molybdenum (Mo) (Im-3m), H diffusing interstitially by r2SCAN (remark: this method missed its lab check on activation energies) → migration barrier for 3D diffusion without ZPE correction 0.17 eV, 3D migration energy barrier Em with zero-point correction 0.13 eV
bare Ru(0001), HfI4 adsorbed on a full inhibitor layer of pyridine (bound by pyridine → pyridine*; 2.5 per nm²), 1.57 nm² cell by transition-state theory on r2SCAN+rVV10 (remark: not checked against measurements; with estimated vibrations) → Arrhenius activation energy of molecular desorption at 250 °C 0.60 eV, log10(ν_des / s⁻¹) for desorption of the intact molecule at 250 °C 17.8, decadic logarithm of the molecular desorption rate constant in s⁻¹ at 150 °C 10.6, decadic logarithm of the molecular desorption rate constant in s⁻¹ at 250 °C 12.0, decadic logarithm of the molecular desorption rate constant in s⁻¹ at 350 °C 12.9
amorphous hydrogenated silicon carbonitride (a-SiCN:H) containing 21 at.% hydrogen (Si46N32C26H28 model), reaction Si-H + H2O → Si-OH + H2 of one molecule with one Si-H bond, at one 1.48 Å bond picked as typical, with the attacked Si bonded to 1 H, 1 N and 2 C, and the leaving H to 1 Si by rev-vdW-DF2 on r2SCAN+rVV10 geometries (remark: the same calculation in r2SCAN+rVV10 missed its lab check on reaction energies; the glass is a bond-switching model; this glass's gap and easiest reactions may be those of defects) → energy change on reaction (starting from the free gas and the empty glass, by-product lost to the gas phase, negative if energetically favoured) -0.77 eV
Pt-for-S substitution in a freestanding 2H-phase MoS2 monolayer by rev-vdW-DF2 → equilibrium charge state at midgap 0.00 e
Si (Fd-3m), interstitial Cl at the 90° Shockley partial, Burgers vector 1/6⟨112⟩, line along ⟨110⟩, glide plane (111), core structure: glide set, with the double-period reconstruction, one defect per 15.4 Å of line by HSE06 on r2SCAN geometries (remark: the same calculation in r2SCAN missed its lab check) → binding energy to the dislocation (positive = attractive) at a Fermi level 0.09 eV above the VBM 1.75 eV, binding energy to the dislocation (positive = attractive) at a Fermi level 0.97 eV above the VBM 1.96 eV
a-InGaZnO4 (cooling rate 270 K/ps), O atom (neighbours Ga at 1.87 Å (which has 3 O), In at 2.09 Å (5 O), In at 2.13 Å (6 O); 2.33 Å from the defect) at an O vacancy (charge +1; the missing O was bonded to 2 In and 1 Ga; nearest metals Ga at 1.3 Å, In at 2.3 Å, In at 3.0 Å, Zn at 3.1 Å and Zn at 3.6 Å) by HSE06 on r2SCAN geometries (remark: not checked against measurements; a learned potential made the glass; it may ionize in a larger cell; this form is never the stable one in HSE06) → contact hyperfine parameter for O-17 -63.9 MHz, ¹⁷O hyperfine tensor eigenvalue closest to zero -56.1 MHz, ¹⁷O hyperfine tensor eigenvalue of second-largest magnitude -56.7 MHz, principal ¹⁷O hyperfine coupling constant of largest magnitude -79.0 MHz
CH3CHCH2 adsorbed on Co/Si-terminated CoSi2(110) by rev-vdW-DF2 → d(C_ads–Si_surf), shortest 1.92 Å, d_max(C-H) within the adsorbate 1.11 Å, d_C–C of the adsorbed species 1.53 Å
F_Ni in NiSi(010) (Ni/Si-terminated, site depth 1.6 Å), axes b < a < c, F relaxes off the site by RPBE on rescaled rev-vdW-DF2 geometries (remark: the same calculation in rev-vdW-DF2 missed its lab check on pure metals; metastable, as the impurity lies over 1 eV lower away from the site) → E_sub (F from HF(g) − ½ H2(g), Ni to FM bulk Ni) 3.70 eV, segregation energy relative to the equivalent site 5.0 Å below the surface (negative if this site is favored) 0.07 eV
SiH2Cl2 on the silicon-terminated IrSi(011) surface, Miller index referred to axes b < a < c by detailed balance with unit sticking on r2SCAN+rVV10//rev-vdW-DF2 (remark: the same calculation in rev-vdW-DF2 missed its lab check on binding energies; some starts fell apart, so it may be short-lived) → log10 of the thermal desorption rate constant k_des in s⁻¹ at 200 °C 10.9, log10 of the thermal desorption rate constant k_des in s⁻¹ at 300 °C 11.7, log10 of the thermal desorption rate constant k_des in s⁻¹ at 400 °C 12.2
m-hafnium(IV) oxide, Ir_i, net spin 1 μB at charge 0 and 0 μB at charge -1, in a metastable form at charge -1 by HSE06 (remark: one charge is never the lowest (negative U)) → acceptor ionization energy (0/−) 4.00 eV, trap depth Ec − Et (0/−) 1.72 eV
bare (0001) surface of α-Al2O3, surface Al atom (bonded to 3 O, and to C of the adsorbate; 0.7 Å above the adsorbate-free surface's top heavy atom) beside reacted SiHMe3 (split into C2H7Si (on Al and O) and CH3 (on Al)), coverage 0.73 per nm² by r2SCAN+rVV10 (remark: other products may be lower) → shortest Al–O bond length 1.73 Å, largest bonded Al–O distance 1.93 Å, Al–C(ads) bond length 1.97 Å
surface dissociation step CHC* + * → C2* + H* on Al/Co-terminated CoAl(110) by r2SCAN+rVV10//rev-vdW-DF2 (remark: the same calculation in rev-vdW-DF2 missed its lab check; the slab's lower magnetic state isn't used) → Ea from the adsorbed reactant 1.34 eV